formula & space group & system & theory & remark & equilibrium activation energy for diffusion by the Ni vacancy mechanism, relative to its most stable site (Ni-rich limit) [eV] & activation energy for Al-vacancy-mediated diffusion at equilibrium under Ni-rich conditions, referenced to the most stable site [eV] & activation energy for Ni-vacancy-mediated diffusion at equilibrium under Al-rich conditions, referenced to the most stable site [eV] & equilibrium activation energy for diffusion by the Al vacancy mechanism, relative to its most stable site (Al-rich limit) [eV] \\
\hline
NiAl intermetallic & Pm-3m & Mg solute, Δμ_i ≤ 0 and vacancy E_f ≥ 0 as the only bounds on the rich limits, no limits from other compounds & r2SCAN & this method missed its lab check; this route is in doubt & 6.23 & 3.00 & 3.06 & 4.05 \\